Calculated properties

Li2O2 (P-6m2), p-type carriers
functional: r2SCAN+SOC
S (300 K, doping 1e+18 cm⁻³): 682 μV/K
S (300 K, doping 1e+19 cm⁻³): 484 μV/K
S (300 K, doping 1e+20 cm⁻³): 291 μV/K
S (300 K, doping 1e+21 cm⁻³): 121 μV/K

ScIrF6 (R-3), holes
functional: r2SCAN+SOC
remark: The holes are so heavy that they may hop rather than move in bands, which the calculation assumes
S (300 K, doping 1e+18 cm⁻³): 752 μV/K
S (300 K, doping 1e+19 cm⁻³): 553 μV/K
S (300 K, doping 1e+20 cm⁻³): 358 μV/K
S (300 K, doping 1e+21 cm⁻³): 178 μV/K

langasite-type La3Ga5ZrO14, n-type conduction
functional: HSE06+SOC
S (300 K, doping 1e+18 cm⁻³): -386 μV/K
S (300 K, doping 1e+19 cm⁻³): -197 μV/K
S (300 K, doping 1e+20 cm⁻³): -61 μV/K

C6H10N3O6PZn (P-1), holes
functional: HSE06+SOC
remark: The holes are so heavy that they may hop rather than move in bands, which the calculation assumes
S (300 K, doping 1e+18 cm⁻³): 735 μV/K
S (300 K, doping 1e+19 cm⁻³): 536 μV/K
S (300 K, doping 1e+20 cm⁻³): 336 μV/K
S (300 K, doping 1e+21 cm⁻³): 122 μV/K

LiNiH3 (Pm-3m), n-type conduction
functional: HSE06+SOC
S (300 K, doping 1e+18 cm⁻³): -4 μV/K
S (300 K, doping 1e+19 cm⁻³): -4 μV/K
S (300 K, doping 1e+20 cm⁻³): -3 μV/K
S (300 K, doping 1e+21 cm⁻³): 1 μV/K

BaSrZnP2 (Cmc21), electrons
functional: r2SCAN+SOC
remark: The undoped crystal's own electrons and holes change the coefficient by 10 μV/K or more up to 10¹⁸ per cm³ at 900 K, and the second set's often at heavier doping and lower temperature too. Those values hang on the gap, and on giving electrons and holes the same relaxation time. r2SCAN usually makes a gap too narrow. HSE06 gives these bands a gap of 1.28 eV
S (300 K, doping 1e+18 cm⁻³): -403 μV/K
S (300 K, doping 1e+19 cm⁻³): -213 μV/K
S (300 K, doping 1e+20 cm⁻³): -73 μV/K

C16H8Cl2Cu2N4O2 (P-1), electrons
functional: HSE06+SOC
remark: The electrons are so heavy that they may hop rather than move in bands, which the calculation assumes
S (300 K, doping 1e+18 cm⁻³): -668 μV/K
S (300 K, doping 1e+19 cm⁻³): -470 μV/K
S (300 K, doping 1e+20 cm⁻³): -272 μV/K
S (300 K, doping 1e+21 cm⁻³): -73 μV/K

AgHg2InS4 (Cm), n-type conduction
functional: r2SCAN+SOC
remark: The undoped crystal's own electrons and holes change the coefficient by 10 μV/K or more up to 10¹⁸ per cm³ at 300 K, up to 10¹⁹ at 600 K and up to 10¹⁹ at 900 K, and the second set's often at heavier doping and lower temperature too. Those values hang on the gap, and on giving electrons and holes the same relaxation time. r2SCAN usually makes a gap too narrow. HSE06 gives these bands a gap of 0.68 eV
S (300 K, doping 1e+18 cm⁻³): -120 μV/K
S (300 K, doping 1e+19 cm⁻³): -58 μV/K

Sr4BiAsO (I4mm), n-type conduction
functional: r2SCAN+SOC
S (300 K, doping 1e+18 cm⁻³): -351 μV/K
S (300 K, doping 1e+19 cm⁻³): -168 μV/K
S (300 K, doping 1e+20 cm⁻³): -54 μV/K

CoP2 (P21/c), n-type conduction
functional: r2SCAN+SOC
remark: The undoped crystal's own electrons and holes change the coefficient by 10 μV/K or more up to 10¹⁹ per cm³ at 600 K and up to 10²⁰ at 900 K, and the second set's often at heavier doping and lower temperature too. Those values, of which some even have their sign reversed, hang on the gap, and on giving electrons and holes the same relaxation time. r2SCAN usually makes a gap too narrow. HSE06 gives these bands a gap of 0.77 eV
S (300 K, doping 1e+18 cm⁻³): -721 μV/K
S (300 K, doping 1e+19 cm⁻³): -523 μV/K
S (300 K, doping 1e+20 cm⁻³): -325 μV/K
S (300 K, doping 1e+21 cm⁻³): -134 μV/K

wurtzite BeS, p-type carriers
functional: r2SCAN+SOC
S (300 K, doping 1e+19 cm⁻³): 329 μV/K
S (300 K, doping 1e+20 cm⁻³): 163 μV/K
S (300 K, doping 1e+21 cm⁻³): 54 μV/K

SrGeV2O8 (C2/c), p-type carriers
functional: HSE06+SOC
S (300 K, doping 1e+18 cm⁻³): 706 μV/K
S (300 K, doping 1e+19 cm⁻³): 508 μV/K
S (300 K, doping 1e+20 cm⁻³): 310 μV/K
S (300 K, doping 1e+21 cm⁻³): 119 μV/K

SrPdF6 (R-3), n-type conduction
functional: HSE06+SOC
remark: The electrons are so heavy that they may hop rather than move in bands, which the calculation assumes
S (300 K, doping 1e+18 cm⁻³): -769 μV/K
S (300 K, doping 1e+19 cm⁻³): -571 μV/K
S (300 K, doping 1e+20 cm⁻³): -374 μV/K
S (300 K, doping 1e+21 cm⁻³): -184 μV/K

MgSn(SO4)2 (C2/m), p-type carriers
functional: r2SCAN+SOC
S (300 K, doping 1e+18 cm⁻³): 662 μV/K
S (300 K, doping 1e+19 cm⁻³): 464 μV/K
S (300 K, doping 1e+20 cm⁻³): 270 μV/K
S (300 K, doping 1e+21 cm⁻³): 98 μV/K

Li2CdSiO4 (Pmn21), n-type conduction
functional: r2SCAN+SOC
S (300 K, doping 1e+18 cm⁻³): -386 μV/K
S (300 K, doping 1e+19 cm⁻³): -197 μV/K
S (300 K, doping 1e+20 cm⁻³): -61 μV/K

Bi3AsTe6 (R3m), n-type conduction
functional: r2SCAN+SOC
remark: The undoped crystal's own electrons and holes change the coefficient by 10 μV/K or more up to 10¹⁹ per cm³ at 300 K, up to 10¹⁹ at 600 K and up to 10²⁰ at 900 K, and the second set's often at heavier doping and lower temperature too. Those values, of which some even have their sign reversed, hang on the gap, and on giving electrons and holes the same relaxation time. r2SCAN usually makes a gap too narrow. HSE06 gives these bands a gap of 0.07 eV
S (300 K, doping 1e+18 cm⁻³): 12 μV/K
S (300 K, doping 1e+19 cm⁻³): -131 μV/K
S (300 K, doping 1e+20 cm⁻³): -63 μV/K

pyrite-type FeSe2, n-type conduction
functional: r2SCAN+SOC
remark: The undoped crystal's own electrons and holes change the coefficient by 10 μV/K or more up to 10¹⁹ per cm³ at 600 K and up to 10¹⁹ at 900 K, and the second set's often at heavier doping and lower temperature too. Those values hang on the gap, and on giving electrons and holes the same relaxation time. r2SCAN usually makes a gap too narrow. HSE06 gives these bands a gap of 1.55 eV
S (300 K, doping 1e+18 cm⁻³): -352 μV/K
S (300 K, doping 1e+19 cm⁻³): -168 μV/K
S (300 K, doping 1e+20 cm⁻³): -51 μV/K

AgCuIn2Se4 (I-4), p-type carriers
functional: r2SCAN+SOC
remark: The undoped crystal's own electrons and holes change the coefficient by 10 μV/K or more up to 10¹⁸ per cm³ at 300 K, up to 10¹⁹ at 600 K and up to 10²⁰ at 900 K, and the second set's often at heavier doping and lower temperature too. Those values, of which some even have their sign reversed, hang on the gap, and on giving electrons and holes the same relaxation time. r2SCAN usually makes a gap too narrow. HSE06 gives these bands a gap of 0.77 eV
S (300 K, doping 1e+18 cm⁻³): 120 μV/K
S (300 K, doping 1e+19 cm⁻³): 320 μV/K
S (300 K, doping 1e+20 cm⁻³): 168 μV/K
S (300 K, doping 1e+21 cm⁻³): 70 μV/K

BiNbO4 (P-1), holes
functional: r2SCAN+SOC
S (300 K, doping 1e+18 cm⁻³): 602 μV/K
S (300 K, doping 1e+19 cm⁻³): 404 μV/K
S (300 K, doping 1e+20 cm⁻³): 207 μV/K
S (300 K, doping 1e+21 cm⁻³): 41 μV/K

K2Ag4S3 (C2/m), p-type carriers
functional: r2SCAN+SOC
remark: The undoped crystal's own electrons and holes change the coefficient by 10 μV/K or more up to 10¹⁹ per cm³ at 600 K and up to 10¹⁹ at 900 K, and the second set's often at heavier doping and lower temperature too. Those values hang on the gap, and on giving electrons and holes the same relaxation time. r2SCAN usually makes a gap too narrow. HSE06 gives these bands a gap of 0.88 eV
S (300 K, doping 1e+18 cm⁻³): 479 μV/K
S (300 K, doping 1e+19 cm⁻³): 285 μV/K
S (300 K, doping 1e+20 cm⁻³): 118 μV/K
S (300 K, doping 1e+21 cm⁻³): 28 μV/K

AgInTe2 (P-4m2), n-type conduction
functional: r2SCAN+SOC
remark: The undoped crystal's own electrons and holes change the coefficient by 10 μV/K or more up to 10¹⁸ per cm³ at 600 K and up to 10¹⁹ at 900 K, and the second set's often at heavier doping and lower temperature too. Those values hang on the gap, and on giving electrons and holes the same relaxation time. r2SCAN usually makes a gap too narrow. HSE06 gives these bands a gap of 0.45 eV
S (300 K, doping 1e+18 cm⁻³): -118 μV/K
S (300 K, doping 1e+19 cm⁻³): -64 μV/K
S (300 K, doping 1e+20 cm⁻³): -51 μV/K

InGaAs2 (I-42d), electrons
functional: r2SCAN+SOC
remark: The undoped crystal's own electrons and holes change the coefficient by 10 μV/K or more up to 10¹⁸ per cm³ at 900 K, and the second set's often at heavier doping and lower temperature too. Those values hang on the gap, and on giving electrons and holes the same relaxation time. r2SCAN usually makes a gap too narrow. HSE06 gives these bands a gap of 0.80 eV
S (300 K, doping 1e+18 cm⁻³): -103 μV/K
S (300 K, doping 1e+19 cm⁻³): -35 μV/K

β-MgCl2, n-type conduction
functional: r2SCAN+SOC
S (300 K, doping 1e+18 cm⁻³): -371 μV/K
S (300 K, doping 1e+19 cm⁻³): -183 μV/K
S (300 K, doping 1e+20 cm⁻³): -54 μV/K

γ-MnP4, n-type conduction
functional: r2SCAN+SOC
remark: The undoped crystal's own electrons and holes change the coefficient by 10 μV/K or more up to 10¹⁸ per cm³ at 600 K and up to 10²⁰ at 900 K, and the second set's often at heavier doping and lower temperature too. Those values, of which some even have their sign reversed, hang on the gap, and on giving electrons and holes the same relaxation time. r2SCAN usually makes a gap too narrow. HSE06 gives these bands a gap of 1.70 eV
S (300 K, doping 1e+18 cm⁻³): -725 μV/K
S (300 K, doping 1e+19 cm⁻³): -527 μV/K
S (300 K, doping 1e+20 cm⁻³): -329 μV/K
S (300 K, doping 1e+21 cm⁻³): -133 μV/K

Ba2Zr3O8 (C2/m), n-type conduction
functional: r2SCAN+SOC
S (300 K, doping 1e+18 cm⁻³): -584 μV/K
S (300 K, doping 1e+19 cm⁻³): -386 μV/K
S (300 K, doping 1e+20 cm⁻³): -194 μV/K
S (300 K, doping 1e+21 cm⁻³): -75 μV/K

HfTi2Ni2Pd2As4 (Pm), electrons
functional: HSE06+SOC
S (300 K, doping 1e+18 cm⁻³): -14 μV/K
S (300 K, doping 1e+19 cm⁻³): -15 μV/K
S (300 K, doping 1e+20 cm⁻³): -21 μV/K
S (300 K, doping 1e+21 cm⁻³): -35 μV/K

AlGeS (R-3m), p-type carriers
functional: r2SCAN+SOC
remark: The undoped crystal's own electrons and holes change the coefficient by 10 μV/K or more up to 10¹⁸ per cm³ at 600 K and up to 10¹⁹ at 900 K, and the second set's often at heavier doping and lower temperature too. Those values hang on the gap, and on giving electrons and holes the same relaxation time. r2SCAN usually makes a gap too narrow. HSE06 gives these bands a gap of 0.78 eV
S (300 K, doping 1e+18 cm⁻³): 400 μV/K
S (300 K, doping 1e+19 cm⁻³): 204 μV/K
S (300 K, doping 1e+20 cm⁻³): 60 μV/K

ordered Ba0.5Sr0.5CuSF (P4mm), p-type carriers
functional: HSE06+SOC
S (300 K, doping 1e+18 cm⁻³): 642 μV/K
S (300 K, doping 1e+19 cm⁻³): 444 μV/K
S (300 K, doping 1e+20 cm⁻³): 246 μV/K
S (300 K, doping 1e+21 cm⁻³): 64 μV/K

TlDyS2 (R-3m), p-type carriers
functional: DFT-HSE06
S (300 K, doping 1e+18 cm⁻³): 365 μV/K
S (300 K, doping 1e+19 cm⁻³): 179 μV/K
S (300 K, doping 1e+20 cm⁻³): 54 μV/K

Sr4Zn3F14 (P-62m), n-type conduction
functional: HSE06+SOC
S (300 K, doping 1e+18 cm⁻³): -418 μV/K
S (300 K, doping 1e+19 cm⁻³): -227 μV/K
S (300 K, doping 1e+20 cm⁻³): -76 μV/K

NaZnZr2F11 (C2/m), holes
functional: HSE06+SOC
S (300 K, doping 1e+18 cm⁻³): 716 μV/K
S (300 K, doping 1e+19 cm⁻³): 518 μV/K
S (300 K, doping 1e+20 cm⁻³): 320 μV/K
S (300 K, doping 1e+21 cm⁻³): 124 μV/K

half-Heusler DyNiBi, n-type conduction
functional: DFT-HSE06
S (300 K, doping 1e+18 cm⁻³): -557 μV/K
S (300 K, doping 1e+19 cm⁻³): -375 μV/K
S (300 K, doping 1e+20 cm⁻³): -182 μV/K
S (300 K, doping 1e+21 cm⁻³): -44 μV/K